Calculated properties

Compound, Symmetry, System, Functional, Remark, Result
amorphous In-Zn oxide (In:Zn = 1:5), -, "Zn atom (neighbours O at 1.91, 1.96, 2.02 and 2.18 Å; H at 1.74 Å; nearest metal Zn at 2.65 Å; 1.74 Å from the defect) at interstitial H (charge 0; as H on metal; nearest metals Zn at 1.7 Å, Zn at 2.2 Å, Zn at 2.6 Å, In at 2.6 Å and Zn at 2.6 Å)", HSE06 on r2SCAN geometries, a learned potential made the glass; this form is never the stable one in HSE06, s-projected atomic spin population (PAW sphere) 0.002 electrons; on-site p spin magnetisation within the PAW radius 0.008 electrons; d-orbital spin population in the atom's PAW sphere 0.051 electrons
a-SiOCN containing 11 at.% H (Si40O40N18C10H14 cell), -, "reaction Si-O + HF → Si-F + H-O of one molecule with one Si-O bond, at one 1.65 Å bond picked for a low transition state, with the attacked Si bonded to 1 O, 2 N and 1 C, and the leaving O to 2 Si at an angle of 121° to the bond", PBE0-D3(BJ) on r2SCAN+rVV10 geometries, the glass is a bond-switching model; the highest of 2 saddles, theoretical gamma-point energy gap of the simulation cell at the TS geometry 6.03 eV
alpha-quartz SiO2, P3221, "(Ge_Si + As_Si) complex, charge 0, spin 1/2, about C1 symmetry, nucleus: O with 2 Si at 1.60 Å, 4.22 Å from the atom with the most spin", HSE06, this charge is never the stable one, smallest-magnitude principal value of the ¹⁷O hyperfine tensor -4.38 MHz; ¹⁷O A-tensor eigenvalue of intermediate magnitude -4.52 MHz; ¹⁷O A-tensor eigenvalue of largest magnitude -10.5 MHz; core-polarization contribution to the ¹⁷O isotropic hyperfine coupling constant 1.44 MHz
BAs, F-43m, "tensile axis ∥ [100], all other σij = 0", r2SCAN, on a k-mesh that may miss the band edges, theoretical band gap at 27.5% tensile strain 0.00 eV; theoretical band gap at 30% tensile strain 0.00 eV; theoretical band gap at 32.5% tensile strain 0.00 eV; theoretical band gap at 35% tensile strain 0.00 eV; theoretical band gap at 37.5% tensile strain 0.00 eV
SiO2 film on Si3N4, -, Si atom (bonded to 4 N at 1.66 to 1.74 Å; 3.1 Å from the defect's centre; 6.8 Å into the amorphous Si3N4 from the interface) at an N vacancy (charge -3; 4.6 Å into the amorphous Si3N4 from the interface) in a stack, HSE06 ΔSCF, atoms' shifts narrowly missed their lab check; one small model of the interface; atoms move off their sites; the frozen core made Si's shifts 12% too large in test molecules, Si 2p core-level shift relative to the same atom in the defect-free structure -3.05 eV
"InMe3 adsorbed on fluorinated anatase TiO2(101), with 5.2 terminal F and 5.2 bridging F per nm²", -, molecularly adsorbed at 0.86 per nm², r2SCAN+rVV10, "the gap nearly closes, so it's sensitive to the cell and method; at best metastable, as a reacted form is lower in r2SCAN+rVV10", "d_min(In_ads-F_surf) 2.19 Å; largest In-C bond length change, adsorbed minus free molecule 0.368 Å; largest C-H bond length change, adsorbed minus free molecule -0.010 Å"
Cu, Fm-3m, "substitutional Ti-Cl pair (both on Cu sites), 108-atom host supercell", r2SCAN, this method missed its lab check on indium's pairs in Cu and Ag, maximum binding energy among the configurations examined (attraction positive) 0.242 eV
"V_O defect in amorphous In-Ga-Zn oxide, In/Ga/Zn = 5/1/6", -, "simulation cell of 162 atoms, sample ID 4", DD-PBE0, a learned potential made the glass; not checked against measurements; corrected for the glass's own relaxation, "+2/0 transition level depth below the conduction band edge, from the global-minimum site of each charge state 0.01 eV"
"one iridium atom on an unsupported 1T-TiS2 monolayer with two sulfur vacancies, one on each side, at the closest possible distance", -, -, r2SCAN+rVV10, not checked against measurements; the empty opening is metastable; assumes that the spin changes freely, penetration barrier through the sheet from the landing site 0.96 eV; through-plane migration barrier across the sheet from the deepest site 1.12 eV
C11b MoSi2 with B substituted on Si sites at the (103)[010] symmetric tilt grain boundary, -, solute coverage of one atom per 0.99 nm², RPBE, not checked against measurements, "ΔW_sep per solute atom (Rice-Wang), solute at the most stable site of either fracture surface, negative for embrittlement -0.13 eV"
GaAs (F-43m) with Se on 6.25% of the As sites (1.4×10²¹ cm⁻³), -, "periodic array of neutral dopants, at the undoped r2SCAN lattice, no spin-orbit coupling", r2SCAN, not checked against measurements, free-electron count per dopant 1
Zr2NiP, P21/m, "at the r2SCAN equilibrium geometry, lattice constants ordered b < a < c", PBEsol + Boltzmann transport with a constant relaxation time, the same calculation in r2SCAN missed its lab check on Hall coefficients for a constant mean free path; so anisotropic that a polycrystal's value can lie far from the mean, directional mean of the ordinary Hall coefficient for ωcτ ≪ 1 at 295 K (RH < 0 for electrons) 1.13 ×10⁻¹⁰ m³/C